[r2SCAN] K1 Na2 P1(110) (Fm-3m), d_slab = 5.1 Å: IP = 2.3 eV
[r2SCAN] CsRbTlBi (Imm2), (010) surface, 9.4 Å film: IP = 2.2 eV
[HSE06] Hf1 O4 W1(110) (I4_1md), d_slab = 7.2 Å: IP = 4.5 eV
[HSE06] Al1 As1 Se1 Zn1(11-20) (R3m), d_slab = 8.0 Å: IP = 6.1 eV